PBEsol run on Fr2NiH4 [I4/mmm] finished: electron effective mass m* = 0.50 m₀
MN12-SX run on Cs2PoCl2Br4 [I4/mmm, no. 139] finished: computed maximum bandgap in the neighbourhood of the Fermi energy = 3.629 eV, computed energy gap between occupied and unoccupied states = 3.629 eV
EAM (force field) run on Zr6FeCo5 [Cmmm, no. 65] finished: Hill-averaged shear modulus G_H = 46.22 GPa, VRH Young's modulus = 124.6 GPa, polycrystalline Poisson's ratio ν (Hill average) = 0.348, longitudinal sound speed in the polycrystalline material = 5.051 km/s, transverse elastic wave velocity in the polycrystal = 2.439 km/s, Debye characteristic temperature from elastic data = 324.0 K
sX-LDA run on ordered Sc0.25In0.5Al0.25N [R3m, no. 160] finished: computed E_g = 2.42 eV
r2SCAN run on scheelite-type YAsO4 [I41/a] finished: single-crystal elastic constant C44 = 71.88 GPa, polycrystalline Poisson's ratio ν (Hill average) = 0.294, longitudinal sound speed in the polycrystalline material = 6.986 km/s, transverse elastic wave velocity in the polycrystal = 3.776 km/s, Debye characteristic temperature from elastic data = 552.6 K
HISS run on CdSnPSb [I212121, no. 24] finished: computed maximum bandgap in the neighbourhood of the Fermi energy = 0.723 eV, computed energy gap between occupied and unoccupied states = 0.723 eV
PET-OMat-S (machine-learned potential) run on melilite-type Be2Y2SiO7, Be_Si^{0} center, 48-atom supercell, elemental reference states finished: ΔE_f = 5.27 eV
vdW-DF3-opt1 run on MgInSnBi, (110) thin film, ≈7-Å-thick layer, indices in the ordered crystal's lattice basis finished: work function = 4.21 eV
HSE06 run on YTe2, (100) film, about 11 Å thick finished: work function = 5.41 eV
vdW-DF-C09 run on Co2AuSi4 [R-3m, no. 166], Li_Au center, 1/4 substitution (remark: doubtful: it includes the strain energy of another functional's geometry) finished: substitution energy E_sub = 0.30 eV
HSE06 run on W6Ni7 [R-3m, no. 166], (10-11) surface, 8.0 Å thick (remark: doubtful: it includes the strain energy of another functional's geometry) finished: surface energy σ = 3.14 J/m2
HSE06 run on Ca2RhF8 [C2/m, no. 12] finished: a-axis length = 9.615 Å, unit cell dimension b = 7.303 Å, lattice parameter c = 4.537 Å, volumetric mass density = 3.706 g/cc, mean nearest-neighbour (NN) spacing = 2.017 Å, ∠(a, c) of the conventional cell = 109.5 deg
HSEsol run on ReSeTe [P-1, no. 2], 2D slab, 2-layer finished: computed E_g = 1.52 eV
r2SCAN run on Np2Ni2In [P4/mbm, no. 127], (100) surface, 3.5 Å thick (remark: not the ground state) finished: average DOS within approximately ±0.2 eV of the Fermi level = 0.690 states/eV per atom, spin polarisation near the Fermi level = 24.70 %, maximum site-projected spin moment = 4.103 μB
OFR2 run on La3Pt2Si4 [C2/m, no. 12], (001) surface, 8.3 Å thick finished: work function = 3.52 eV
r2SCAN+D3(BJ)-ATM run on ordered Cd0.5Hg0.5S0.5Se0.5 [Cm, no. 8], Bi_S center (site 1 of 4), 1/8 substitution (remark: doubtful: it includes the strain energy of another functional's geometry) finished: substitution energy E_sub = 2.34 eV
HISS+SOC run on A15 Nb3Al [Pm-3n], Lu substituting for Nb, 16.7% Lu finished: average DOS within approximately ±0.4 eV of the Fermi level = 0.794 states/eV per atom
r2SCAN+D3(BJ) run on ordered Sb2S0.5Te2.5 [Pm, no. 6] finished: computed maximum bandgap in the neighbourhood of the Fermi energy = 0.463 eV, computed energy gap between occupied and unoccupied states = 0.463 eV
rVV10 run on MnTa2S6 [C2/m, no. 12] finished: atomic volume = 19.6 Å3/atom
optB88-vdW run on ZrAgPdSn [F-43m] finished: average DOS within approximately ±0.4 eV of the Fermi level = 0.409 states/eV per atom
PBEsol run on Sc2Mo2C3 [C2/m, no. 12] finished: computed E_g = 0.00 eV
PBEsol+DMFT run on orthorhombic ZnSiN2 [Pna21, no. 33], Co_Zn center, 1/8 substitution finished: max. long-lived d moment (PM state) = 2.805 μB, largest equal-time local magnetic moment of any d shell = 2.843 μB
mBEEF run on CaRu2C2 [I4/mmm, no. 139], Ca_Ru^{0} center, calculated in a cell of 25 atoms finished: average DOS within approximately ±0.4 eV of the Fermi level = 0.347 states/eV per atom
r2SCAN run on TiNi3Ge2 [P63/mmc, no. 194] finished: average DOS within approximately ±0.4 eV of the Fermi level = 0.681 states/eV per atom
r2SCAN run on Y2Ge3N4O3 [P-421m] finished: computed E_g = 2.98 eV
r2SCAN+rVV10 run on Lu2SbPO8 [P-42m, no. 111] finished: computed E_g = 3.48 eV
HISS+SOC run on SrLaAuSTe2 [Cmcm], (010) surface, 7.2 Å film finished: EA = 2.85 eV
r2SCAN run on Ti2Ta4Nb [P-1, no. 2] finished: a-axis length = 2.848 Å, unit cell dimension b = 7.131 Å, lattice parameter c = 7.182 Å
PBEsol run on ordered GeS0.4Se0.2Te0.4 [Cm, no. 8], (010) surface, 4.0 Å thick finished: EA = 4.17 eV
LDA run on SnSi5C6 [P-4m2, no. 115], V_C^{0} center (site 2 of 3), 48-atom supercell, elemental reference states (remark: doubtful: it includes the strain energy of another functional's geometry) finished: ΔE_f = 3.94 eV
r2SCAN run on Fe3CoNi3 [R3m] finished: average DOS within approximately ±0.2 eV of the Fermi level = 0.921 states/eV per atom, spin polarisation near the Fermi level = -71.15 %, maximum site-projected spin moment = 2.911 μB
PET-OMat-S (machine-learned potential) run on ZrNb2WN4 [P3m1, no. 156], Mo_Nb center (site 1 of 2), 1/8 substitution finished: substitution energy E_sub = 1.72 eV